Be3Pt3Ru4Cr3V (space group P4mm, tetragonal) was studied in r2SCAN meta-GGA, where its highest magnetic moment on any atom equals 3.20 μ_B, its spontaneous magnetization equals 0.00 T, its absolute DOS spin polarization at EF equals 0.00 % and its ferromagnetic stabilization energy relative to the lowest competing magnetic order equals -235 meV per magnetic atom. Within r2SCAN meta-GGA, AlB2 (space group P6/mmm) (no spin) is found to have a volume of 8 Å³/atom. Within r2SCAN meta-GGA, the platinum titanium oxide PtTi2O6 (space group C2/c, monoclinic) is found to have an E_form of -2.3 eV per atom. Within PBEsol+DMFT at 600 K with a fixed double counting, Lu2Mn3Ru (space group P63/mmc) (double counting: fixed, kelvin: 600) is found to have a magnetic-ion contribution to the states at the poorer edge of the DMFT gap (0 if there is no gap or a wide band sets it) of 0.00 %. Within r2SCAN meta-GGA, the strontium sulfide Sr4S3 (space group P4/mmm, tetragonal) is found to have a ρ of 3.34 g/cm^3, a formation energy with respect to competing phases of 5 meV atom⁻¹, an energy of cohesion of 4.40 eV per atom and an electronic density of states at the Fermi level N(EF) of 0.11 per eV per atom. Within r²SCAN+rVV10, PtP2 (platinum diphosphide) (space group R-3m, rhombohedral) is found to have a net magnetic moment μ of 0.0 μB per atom. Within r2SCAN meta-GGA, AlPO4 (aluminum phosphate) (space group P-6, hexagonal) is found to have a ρ of 2.07 g/cm^3, a formation energy with respect to competing phases of 250 meV atom⁻¹ and an energy of cohesion of 5.67 eV per atom. In experiments on AlPO4 (trigonal, P3121), the density is 2.566 g/cm³ (293 K). AlB3C3 (space group R-3c, rhombohedral) was studied in r2SCAN meta-GGA, where its volume equals 9 Å³/atom. the hafnium tantalum carbide HfTa2C2 (space group R-3m, rhombohedral) was studied in r2SCAN meta-GGA, where its shear modulus equals 175 GPa and its Young's modulus E equals 430 GPa. Within AFQMC on the volume (with the RPA's size correction), Zr2MgYSrN5 (space group P3m1, trigonal) is found to have an auxiliary-field QMC bulk modulus B of 163 GPa, a V_AFQMC of 13.84 Å³/atom and an AFQMC volume correction of -0.5 %. spinel MgY2S4 was studied in r2SCAN meta-GGA, where its electronic part of the relative permittivity at the r²SCAN level equals 4.91. Within r2SCAN meta-GGA, the hafnium tantalum carbide Hf2TaC (space group P21/m, monoclinic) is found to have a volume of 17 Å³/atom. RaI2 (radium iodide) (space group Fm-3m, cubic) was studied in r2SCAN meta-GGA, where its volume equals 51 Å³/atom. Within r2SCAN meta-GGA, the lutetium scandium aluminum oxide LuScAl2O6 (space group Pmc21, orthorhombic) is found to have a shear modulus of 128 GPa and a Young's modulus E of 323 GPa. NbGeAs (space group P4/nmm, tetragonal) was studied in r2SCAN meta-GGA, where its volume equals 17 Å³/atom. Within r²SCAN+rVV10, NiMgGe3As4 (space group P-1, triclinic) is found to have a ρ of 5.31 g/cm^3, a formation energy with respect to competing phases of 63 meV atom⁻¹, an energy of cohesion of 3.66 eV per atom and an electronic density of states at the Fermi level N(EF) of 0.06 per eV per atom.